DFT results

## LiRhS2 (P-3m1, trigonal), (10-10) slab, slab thickness = 6.2 Å
SCAN results
calculated minimum direct band gap: 0.530 eV